Calculated properties

At the CCSD(T)//ωB97X-D3(BJ) level, the gas-phase dissociative ionization e⁻ + AlMe2(OMe) → AlMe(OMe) + CH3⁺ + 2 e⁻ (remark: not checked against measurements) shows a 0 K thermochemical threshold energy of 13.33 eV.